Calculated properties

Compound & Case & Functional & Remark & Result \\
\hline
Br-terminated Ge(100)-(2×1) (one Br per dimer atom) & etch step (*Ge)2GeBr2 + HBr(g) → (*Ge)GeBr3 + *GeH (HBr breaking the Ge-Ge back bond; once the site has reacted with 1 Br2), 1.28 nm² surface cell & r²SCAN+rVV10 & includes the strain of a crowded layer; one ligand starts as a bridge to another atom; other bonds change too & Ge-Br distance at the transition state (a bond that the reaction forms) 2.54 Å; Ge-H distance at the transition state (a bond that the reaction forms) 1.79 Å; bromine–hydrogen separation in the transition state for the bond that breaks 1.93 angstrom; TS bond distance of the Ge–Ge bond cleaved in the reaction 2.54 angstrom; TS imag. freq. (lower limit) 627 cm⁻¹ \\
Si(111), with one H on each top Si atom & etch step (*Si)GeBr3 + Br(g) → *Si• + GeBr4(g) (Br• breaking the last Ge-Si back bond, from the Ge side), 1.15 nm² cell & r²SCAN+rVV10 & the saddle covers only a later part of the step & Ge-Br separation at the saddle point (bond formed in the reaction) 2.35 angstrom; germanium-silicon distance in the transition-state geometry, for the bond that breaks 2.85 angstrom; lower-bound estimate of the imaginary harmonic frequency at the transition state 163 cm⁻¹ \\